Simulation summary

gold (No. 225), Ti diffusing by the vacancy mechanism, on Au's site, paired with a vacancy of Au; PBEsol on r2SCAN geometries (remark: not checked against measurements; sensitive to the numerical settings); energy of the highest solute–vacancy exchange transition state above the lowest-energy solute–vacancy pair: 1.28 eV
CH2OH on the cymene-covered Ru(0001) surface (0.6 cymene nm⁻²), 1.59 nm² cell, cymene: p-cymene; RPBE//rev-vdW-DF2 (remark: the same calculation in rev-vdW-DF2 missed its lab check on clean surfaces); formation energy (gas-phase references: CH4, H2O, H2): 1.79 eV